At the a study of an altermagnet's splitting in HSE06 (with r2SCAN+U's k-mesh correction) level, LuCrO3 (Pnma) shows a mean altermagnetic spin-splitting energy calculated with the HSE06 hybrid functional of 0.022 eV.
According to a study of an altermagnet's splitting in HSE06 (with r2SCAN+U+rVV10's k-mesh correction), tetragonal W<sub>2</sub>Cl<sub>7</sub> (P4<sub>2</sub>/mmc) has a mean altermagnetic spin-splitting energy calculated with the HSE06 hybrid functional of 0.043 eV.
According to a test of r2SCAN's magnetic order (no splitting calculated), La2MnCrO6 (P-1) has a mean altermagnetic spin-splitting energy calculated with the HSE06 hybrid functional of 0.000 eV.
According to a test of r2SCAN+rVV10's magnetic order (no splitting calculated), tetragonal Mn<sub>2</sub>CsAsPo (P4/mmm) has a mean altermagnetic spin-splitting energy calculated with the HSE06 hybrid functional of 0.000 eV.
At the a study of an altermagnet's splitting in HSE06 (with r2SCAN's k-mesh correction) level, monoclinic Co<sub>4</sub>La<sub>4</sub>O<sub>11</sub> (Pm) shows a mean altermagnetic spin-splitting energy calculated with the HSE06 hybrid functional of 0.012 eV.
At the a test of r2SCAN+rVV10's magnetic order (no splitting calculated) level, hexagonal NbCsI<sub>3</sub> (P6<sub>3</sub>/mmc) shows a mean altermagnetic spin-splitting energy calculated with the HSE06 hybrid functional of 0.000 eV.
At the a study of an altermagnet's splitting in HSE06 (with r2SCAN+rVV10's k-mesh correction) level, tetragonal FeCuCl<sub>4</sub> (P-42c) shows a mean altermagnetic spin-splitting energy calculated with the HSE06 hybrid functional of 0.044 eV.
According to a test of r2SCAN's magnetic order (no splitting calculated), monoclinic MnLiO<sub>3</sub> (Cc) has a mean altermagnetic spin-splitting energy calculated with the HSE06 hybrid functional of 0.000 eV.